Q: What does r²SCAN+rVV10 give for the reaction Ru(acac)3 → Ru(acac)2* + acac* (Ru(acac)3 = tris(acetylacetonato)ruthenium) on hydroxylated m-ZrO2(-111) with 4.5 bridging OH/nm² (1.33 nm² cell)?
A: The length of the new Ru-O bond in the product is 1.99 Å and the length of the new O-Zr bond in the product is 2.17 Å.